crystal, symmetry, functional, remark, formation energy per atom [eV per atom]
HfTa3Ga4Sb4, I4mm, vdW-DF-cx, doubtful: it includes the strain energy of another functional's geometry, -0.22
SSb2Sc3, P-3m1, HSE06, -, -1.39
HfRe3S6Te2, P3m1, LDA, doubtful: it includes the strain energy of another functional's geometry, -0.53
ordered W0.5Mo0.5O2, R3m, r2SCAN, doubtful: it includes the strain energy of another functional's geometry, -2.05
NbNi4, I4/m, r2SCAN, -, -0.17
ordered Hf0.5Zr0.5C, Pmmn, r2SCAN, -, -1.10
La2O6SiZn, R-3, LAK, -, -3.18
In2Ga2P3As, R3m, LDA, doubtful: it includes the strain energy of another functional's geometry, -0.27
CdNa2S4Sn, I-4, r2SCAN, -, -0.97
ordered In0.6Al0.4P0.6Sb0.4, Imm2, MACE-MPA-0 (machine-learned potential), -, -0.26
LaSc3, Cmmm, LDA, doubtful: it includes the strain energy of another functional's geometry, 0.06
Ca2MgAsSb, Cmc21, r2SCAN+rVV10, doubtful: it includes the strain energy of another functional's geometry, -1.15